Computed values

When Ga5PAs3Sb [Imm2] is calculated with PET-MAD-S 1.6+D3(BJ) (machine-learned potential), the volume is 23.0 Å³ per atom.

We ran DFT-PBEsol on BaAu<sub>2</sub>O<sub>2</sub> [I4<sub>1</sub>/amd] and found that its volume is 18.5 Å³ per atom.

We ran rVV10 on HfPtSe2Te2 [Cm] and found that its volume is 26.6 Å³ per atom.

When MgO<sub>2</sub> [Pa-3] (-0.5% biaxial strain in the (001) plane) is calculated with optB88-vdW, the volume is 9.7 Å³ per atom.

We ran DFT-PBEsol on CdZn<sub>6</sub>S<sub>7</sub> [R3m] and found that its volume is 19.9 Å³ per atom.

When ordered In<sub>0.75</sub>Al<sub>0.25</sub>Bi [R3m] is calculated with DFT-HSE06, the volume is 36.7 Å³ per atom.

We ran PBEsol+D3 on AsSBr [P2<sub>1</sub>/m] and found that its volume is 24.0 Å³ per atom.

We ran HISS+SOC on ordered In<sub>0.25</sub>Al<sub>0.75</sub>P<sub>0.5</sub>Sb<sub>0.25</sub>As<sub>0.25</sub> [Amm2] (at 3 GPa) and found that its volume is 23.2 Å³ per atom.

When NaSbTe<sub>2</sub> [C2/m] is calculated with PET-MAD-S 1.6 (machine-learned potential), the volume is 31.8 Å³ per atom.

We ran DFT-PBEsol on InAl3PSb3 [R3m] and found that its volume is 27.9 Å³ per atom.

When V<sub>3</sub>Zn<sub>6</sub>Al<sub>2</sub>Ga [C2/m] is calculated with PET-OMAD-S (machine-learned potential), the volume is 13.6 Å³ per atom.

When ordered AlP<sub>0.6</sub>As<sub>0.2</sub>Sb<sub>0.2</sub> [R3m] is calculated with SOGGA, the volume is 22.4 Å³ per atom.